Simulation summary

r2SCAN+rVV10 predicts that Cl2 on hydroxylated monoclinic ZrO2(-111) with 4.5 bridging OH per nm² (coverage 0.75 per nm², intact) (remark: at best metastable, as a reacted form is lower in r2SCAN+rVV10; a bond of the surface opens) has a shortest bond from adsorbate Cl to surface Zr of 2.90 angstrom, a shortest bond from adsorbate Cl to surface O of 1.98 angstrom, a shortest H-bond distance r(H···Cl), surface O-H donor of 2.38 angstrom and a largest change in d(Cl–Cl) from the free to the adsorbed molecule of 0.347 angstrom.
RPBE gives atomic chlorine adsorbate on unpassivated ZrN(100) (coverage 0.73 per nm²) (remark: the program warned about an electronic state) a shortest bond from adsorbate Cl to surface Zr of 2.53 angstrom.